Simulation summary

formula, system, method, remark, result
"dimerized Ge(100) (2×1) with a monolayer of H, one on each dimer atom", "C atom (in C6H18HfN3; bonded to 3 H and N; one of 6 alike) of the adsorbed product of the step Ge-H* + Hf(NMe2)4 → Ge-Hf(NMe2)3* + HNMe2, 0.78 nm⁻² coverage", r2SCAN on r2SCAN+rVV10 geometries, the product may have lower forms, Bader charge on C in the ground state 0.41 e; q_Bader(C) with the core hole (hole charge included) -0.74 e; core-hole-induced increase in the adsorbate's Bader electron count (overestimates CT) 0.16; initial-state C 1s CLS range over like atoms (max − min) 0.22 eV
bare a-InGaZnO4, "C atom (in C3H9Si; bonded to 3 H and Si; one of 3 alike) of reacted SiMe3Cl (split into C3H9Si (on O) and Cl (on Zn)), 0.86 nm⁻² coverage", r2SCAN on r2SCAN+rVV10 geometries, "one small patch, and a learned potential made the glass; other products may be lower", Bader charge on C in the ground state -0.77 e; q_Bader(C) with the core hole (hole charge included) -1.42 e; core-hole-induced increase in the adsorbate's Bader electron count (overestimates CT) 0.11; initial-state C 1s CLS range over like atoms (max − min) 0.21 eV
clean (100) surface of silicon with p(2×2) ordering of buckled dimers, "C atom (in C3H9Si; bonded to 3 H and Si; one of 3 alike) of reacted SiMe3(OH) (split into C3H9Si (on Si) and OH (on Si)), 0.85 nm⁻² coverage", r2SCAN on r2SCAN+rVV10 geometries, other products may be lower, Bader charge on C in the ground state -0.69 e; q_Bader(C) with the core hole (hole charge included) -1.40 e; core-hole-induced increase in the adsorbate's Bader electron count (overestimates CT) 0.60; initial-state C 1s CLS range over like atoms (max − min) 0.14 eV
TiN(111) with a mixed O/OH termination (O:OH = 2:1) filling all sites of the next N layer, "C atom (in C6H19N2Si, which has no bond to the surface; bonded to 3 H and Si; C-Si 1.87 Å) of reacted SiMe2(NMe2)2 (turned into C6H19N2Si (with H from the slab, with no bond to the surface)), 1.08 nm⁻² coverage", r2SCAN on r2SCAN+rVV10 geometries, "an idealized termination; other products may be lower; a charge-transfer final state, so the main line may lie higher", q_Bader(C) with the core hole (hole charge included) -1.55 e; core-hole-induced increase in the adsorbate's Bader electron count (overestimates CT) 0.86
"O-precovered Ru(0001) (0.25 ML, hcp sites, 2×2)", "C atom (bonded to 3 H and C) of intact adsorbed BuOH, 0.99 nm⁻² coverage", r2SCAN on r2SCAN+rVV10 geometries, -, Bader charge on C in the ground state 0.03 e
gaseous tris(dimethylamino)phosphine (P(NMe2)3), "C atom (bonded to 3 H and N; one of 6 alike), isolated molecule", r2SCAN on r2SCAN+rVV10 geometries, -, Bader charge on C in the ground state 0.33 e; q_Bader(C) with the core hole (hole charge included) -0.75 e; initial-state C 1s CLS range over like atoms (max − min) 0.13 eV
bare Ir(111), "C atom (in C6H5CoO; bonded to O and Co, and to Ir of the surface) of the adsorbed product of the step CoCp(CO)2 → Co(C5H5)(CO)* + CO*, coverage 0.98 per nm²", r2SCAN on r2SCAN+rVV10 geometries, the product may have lower forms, Bader charge on C in the ground state 0.84 e; q_Bader(C) with the core hole (hole charge included) 0.15 e; core-hole-induced increase in the adsorbate's Bader electron count (overestimates CT) 1.05
"Mo(110), with half a layer of O in threefold hollows (2×1)", "C atom (in C2H6N; bonded to 3 H and N; one of 2 alike) of the adsorbed product of the step Ti(NMe2)4 → Ti(NMe2)3* + NMe2*, coverage 0.89 per nm²", r2SCAN on r2SCAN+rVV10 geometries, the product may have lower forms, Bader charge on C in the ground state 0.30 e; q_Bader(C) with the core hole (hole charge included) -0.76 e; core-hole-induced increase in the adsorbate's Bader electron count (overestimates CT) 0.52; initial-state C 1s CLS range over like atoms (max − min) 0.08 eV